With r2SCAN with the coupling to phonons, we obtain for tetragonal Zr4GaP (P4/mcc, tetragonal) a Sommerfeld constant from r2SCAN with any spin-orbit coupling correction included of 10.60 mJ/(mol K²). Calculations on A15 Mo3Si (Pm-3n) with G₀W₀@r2SCAN yield a τe at 2 eV (G₀W₀) of 10.5 fs, an electron λ_inel (2 eV, G₀W₀) of 3.8 nm, an electron λ_inel (5 eV, G₀W₀) of 1.0 nm, a G0W0 quasiparticle lifetime of holes 2 eV below the Fermi level of 15.8 fs and an inelastic scattering length of holes at 2 eV in the G0W0 approximation of 4.4 nm.